- rhombohedral BaPt2Ga (space group R-3m): DFT (r2SCAN) λ at the reflectance dip 430 nm, reflectance at the dip 40 %
- tetragonal K3Cu2Br7 (space group I4/mmm): r2SCAN+U+rVV10 λ at the reflectance dip 460 nm, reflectance at the dip 1 %
- half-Heusler ZrCoSn: DFT (r2SCAN) λ at the reflectance dip 510 nm, reflectance at the dip 43 %
- tetragonal NiCu4Zn5 (space group P4/mmm): DFT (r2SCAN) λ at the reflectance dip 460 nm, reflectance at the dip 38 %
- orthorhombic Y6Ru5Cu (space group Immm): DFT (r2SCAN) λ at the reflectance dip 410 nm, reflectance at the dip 37 %
- tetragonal TiTa2Al (space group P4/mmm): DFT (r2SCAN) λ at the reflectance dip 430 nm, reflectance at the dip 51 %
- Sc2TeSe (space group R-3m): DFT (r2SCAN) λ at the reflectance dip 480 nm, reflectance at the dip 20 %
- hexagonal TiGa6 (space group P6_3/mmc): DFT (r2SCAN) λ at the reflectance dip 410 nm, reflectance at the dip 57 %
- tetragonal LaPd2Zn9 (space group I4_1/amd): DFT (r2SCAN) λ at the reflectance dip 410 nm, reflectance at the dip 50 %
- orthorhombic Ba2PdGa3 (space group Fmmm): DFT (r2SCAN) λ at the reflectance dip 410 nm, reflectance at the dip 33 %
- orthorhombic LaSnBi (space group Cmcm): r2SCAN+rVV10 λ at the reflectance dip 520 nm, reflectance at the dip 46 %
- Sr8Al (space group I4/mmm): DFT (r2SCAN) λ at the reflectance dip 390 nm, reflectance at the dip 42 %
- monoclinic ordered LaSn0.5Ge0.5 (space group P2_1/m): DFT (r2SCAN) λ at the reflectance dip 480 nm, reflectance at the dip 44 %
- cubic NiRuCuGe (space group F-43m): DFT (r2SCAN) λ at the reflectance dip 460 nm, reflectance at the dip 42 %
- rhombohedral La8Rh3IrAu4 (space group R-3m): DFT (r2SCAN) λ at the reflectance dip 420 nm, reflectance at the dip 42 %
- cubic FeNi (space group Fd-3m): DFT (r2SCAN) λ at the reflectance dip 750 nm, reflectance at the dip 56 %
- CuMn3O8 (space group R-3m): r2SCAN+U+rVV10 λ at the reflectance dip 560 nm, reflectance at the dip 22 %
- orthorhombic TiCoP (space group Pnma): DFT (r2SCAN) λ at the reflectance dip 550 nm, reflectance at the dip 50 %
- YNiZn11 (space group C2/m): DFT (r2SCAN) λ at the reflectance dip 550 nm, reflectance at the dip 57 %
- cubic SrMo4O12 (space group Im-3m): r2SCAN+U λ at the reflectance dip 670 nm, reflectance at the dip 1 %
- ScRh2Zn (space group P4/mmm): DFT (r2SCAN) λ at the reflectance dip 400 nm, reflectance at the dip 39 %
- cubic ScCuAuAl (space group F-43m): DFT (r2SCAN) λ at the reflectance dip 410 nm, reflectance at the dip 39 %
- monoclinic La6P2Te3S (space group C2/m): r2SCAN+rVV10 λ at the reflectance dip 680 nm, reflectance at the dip 11 %
- cubic ErTl (space group Pm-3m): DFT (r2SCAN) λ at the reflectance dip 720 nm, reflectance at the dip 60 %
- orthorhombic TaMnCoIr (space group Pmmm): DFT (r2SCAN) λ at the reflectance dip 600 nm, reflectance at the dip 49 %
- rhombohedral Cu2Co3PdSe8 (space group R3m): DFT (r2SCAN) λ at the reflectance dip 700 nm, reflectance at the dip 47 %
- tetragonal Ba2Au5Si2 (space group P4/mmm): DFT (r2SCAN) λ at the reflectance dip 450 nm, reflectance at the dip 35 %
- hexagonal Ca3PtIn3Si2 (space group P-62m): DFT (r2SCAN) λ at the reflectance dip 660 nm, reflectance at the dip 50 %
- rhombohedral Sr2RhGe (space group R3m): r2SCAN+rVV10 λ at the reflectance dip 570 nm, reflectance at the dip 37 %
- tetragonal ordered Ta1.5Nb0.5Se (space group P4mm): r2SCAN+rVV10 λ at the reflectance dip 430 nm, reflectance at the dip 40 %
- TaPtCuZn (space group F-43m): DFT (r2SCAN) λ at the reflectance dip 650 nm, reflectance at the dip 53 %
- tetragonal Y2Au4AlSi3 (space group P-4m2): DFT (r2SCAN) λ at the reflectance dip 720 nm, reflectance at the dip 46 %